Within r2SCAN+rVV10 with HSE06 band edges, Hᵢ in RbI₃ in No. 62 is found to have a transition level above valence band (+1/0) of 1.08 eV, a transition level below conduction band (+1/0) of 1.50 eV, a transition level above valence band (0/-1) of 1.20 eV and a transition level below conduction band (0/-1) of 1.39 eV. Within r2SCAN meta-GGA, the Zn₃BeSe₄(001) surface in No. 121 (terminated by half a layer of Zn, with 2 Se beneath) is found to have an outer atoms move out from slab middle (Zn) of -1.16 Å. Hᵢ in BS₂ in No. 14 was studied in r2SCAN+rVV10 with HSE06 band edges, where its zero phonon line (electron capture at charge 0) equals 1.96 eV, its relaxation energy (electron capture at charge 0) equals 0.22 eV, its mean phonon energy (electron capture at charge 0) equals 77 meV, its classical barrier to nonradiative capture (electron capture at charge 0) equals 3.42 eV, its emission peak if radiative (electron capture at charge 0) equals 1.74 eV and its emission width at 300 K (electron capture at charge 0) equals 0.32 eV. The (10-1) surface of Ca2GaGeP in P21/m (ending in Ge over Ca) was studied in r2SCAN+rVV10, where its tensile surface stress averaged over directions equals -1.2 N/m. Within r2SCAN with HSE06 band edges, La_{Ca} in CaSi(BO₃)₂ in No. 148 is found to have a transition level above valence band (+1/0) of 6.52 eV, a transition level below conduction band (+1/0) of 1.33 eV, a transition level above valence band (0/-1) of 6.75 eV, a transition level below conduction band (0/-1) of 1.10 eV, a transition level above valence band (-1/-2) of 7.21 eV and a transition level below conduction band (-1/-2) of 0.64 eV. A substitutionally disordered alloy of NiₓMg₁₋ₓTa₂O₆ (x = 0.333) in No. 136 was studied in r2SCAN+U, where its mean nearest neighbour distances (Ni–O) equals 2.09 Å and its mean nearest neighbour distances (Mg–O) equals 2.09 Å. Within HSE06 hybrid DFT, the Zn₂MnPd₂O₈(311̄) surface in No. 12 (O-terminated, with O and PdO beneath, from the bulk band edges) is found to have an ionization energy of 7.7 eV. V_{S} in BiSnBS₄ in No. 4 (site 2a at 0.1 0.48 0.92) was studied in r2SCAN+rVV10 with HSE06 band edges (remark: further charges may be stable), where its transition level above valence band (+2/+1) equals 0.75 eV, its transition level below conduction band (+2/+1) equals 1.30 eV, its transition level above valence band (+1/0) equals 0.82 eV and its transition level below conduction band (+1/0) equals 1.24 eV. Within r2SCAN with HSE06 band edges, V_{Pt} in MgPdPt₂O₆ in No. 65 is found to have a transition level above valence band (-2/-3) of 1.44 eV, a transition level below conduction band (-2/-3) of 0.73 eV, a transition level above valence band (-3/-4) of 1.72 eV and a transition level below conduction band (-3/-4) of 0.45 eV. Within r2SCAN+U, the Y₃CoO₆(100) surface in No. 36 (terminated by half a layer of O, with Y, half a layer of O and YCoO₂ beneath) is found to have a tensile surface stress averaged over directions of -0.5 N/m. Ruthenium dissolved at low concentration in L12 TiAl₃ was studied in r2SCAN meta-GGA (remark: it replaces Al; with a chemical potential of -0.22 eV for the replaced atom), where its heat of solution from its element equals -1.92 eV. antiperovskite K₃OBr was studied in r2SCAN+rVV10, where its volume equals 27 Å³/atom.